DFT results

Crystal	System	Functional	Remark	Result
Ge(100)-(2×1), with one Cl on each dimer atom, after replacing 0.8 Cl per nm² by F	reaction Cl(surface) + HF(g) → F(surface) + HCl(g), 1.28 nm² cell	rev-vdW-DF2//r2SCAN+rVV10	r2SCAN+rVV10 missed its lab check on metals	average reaction energy from zero to this coverage 0.39 eV
fluorinated MgO(111), 13.1/nm² bridging F, 4.4/nm² adsorbed HF	reaction HF(g) → HF(surface, split or whole), surface area of 0.92 nm² per cell	rev-vdW-DF2//r2SCAN+rVV10	not checked against measurements; a rebuilt layer, which a real surface needn't reach	average reaction energy from zero to this coverage -1.02 eV; mean differential reaction energy over the coverage step from 2.2 per nm² to this coverage -1.79 eV
formerly bare ZrN(100) after exchanging 4.8 N per nm² for O at 2 O per N	reaction N(surface) + O2(g) → 2 O(surface) + 1/2 N2(g), surface area of 0.84 nm² per cell	rev-vdW-DF2//r2SCAN+rVV10	not checked against measurements; a rebuilt layer, which a real surface needn't reach	average reaction energy from zero to this coverage -6.22 eV
Br adsorbed on clean Mo(211), coverage 16.5 nm⁻²	reaction 1/2 Br2(g) → Br(surface), surface area of 0.97 nm² per cell	RPBE//r2SCAN+rVV10	r2SCAN+rVV10 missed its lab check; a rebuilt layer, which a real surface needn't reach; r2SCAN+rVV10's magnetism here may be an artefact	average reaction energy from zero to this coverage -1.04 eV; mean differential reaction energy over the coverage step from 12.4 per nm² to this coverage 0.06 eV
initially bare 4H-SiC(11-20), after adsorbing 3.7 S per nm²	reaction S(g) → S(surface), 1.07 nm² cell	HSE06//r2SCAN+rVV10	r2SCAN+rVV10 missed its lab check on metals	average reaction energy from zero to this coverage -4.54 eV
N adsorbed on clean Nb(110), coverage 1.1 nm⁻²	reaction 1/2 N2(g) → N(surface), surface area of 0.92 nm² per cell	r2SCAN+rVV10	this method missed its lab check	average reaction energy from zero to this coverage -3.19 eV
originally bare rutile-type SnO₂(110) slab with 4.7 O nm⁻² removed and 2 Br added in place of each	reaction O(surface) + Br2(g) → 2 Br(surface) + 1/2 O2(g), surface area of 1.29 nm² per cell	rev-vdW-DF2//r2SCAN+rVV10	not checked against measurements; sensitive to the slab's thickness	average reaction energy from zero to this coverage 0.17 eV
initially bare Si0.5Ge0.5(100), with buckled dimers (p(2×2)), after adsorbing 4.9 Cl per nm²	reaction HCl(g) → Cl(surface) + 1/2 H2(g), 1.23 nm² cell	HSE06//r2SCAN+rVV10	r2SCAN+rVV10 missed its lab check on metals; one random arrangement of the alloy	average reaction energy from zero to this coverage -1.38 eV
clean C(100)-(2×1) surface of diamond, with symmetric dimers, after uptake of 11.9 Cl atoms/nm²	reaction Cl(g) → Cl(surface), surface area of 1.01 nm² per cell	r2SCAN+rVV10	this method missed its lab check on metals; r2SCAN+rVV10's magnetism here may be an artefact	average reaction energy from zero to this coverage -2.79 eV
rearranged a-Si₃N₄ with F and NH, loaded with 6.9 adsorbed HF per nm²	reaction HF(g) → HF(surface, split or whole), surface area of 1.16 nm² per cell	rev-vdW-DF2//r2SCAN+rVV10	not checked against measurements; a rebuilt layer, which a real surface needn't reach; its edge-sharing tetrahedra may be unusually reactive; one patch of a glass that a learned potential made	average reaction energy from zero to this coverage -1.72 eV; mean differential reaction energy over the coverage step from 5.2 per nm² to this coverage -1.38 eV
hydroxylated monoclinic ZrO2(001), with 7.5 bridging OH per nm², after replacing 0.9 OH per nm² by F	reaction OH(surface) + 1/2 F2(g) → F(surface) + 1/2 O2(g) + 1/2 H2(g), 1.07 nm² cell	RPBE//r2SCAN+rVV10	not checked against measurements	average reaction energy from zero to this coverage -0.92 eV
Cl adsorbed on clean Au(100), coverage 5.9 nm⁻²	reaction Cl(g) → Cl(surface), surface area of 1.34 nm² per cell	rev-vdW-DF2//r2SCAN+rVV10	r2SCAN+rVV10 missed its lab check	average reaction energy from zero to this coverage -2.65 eV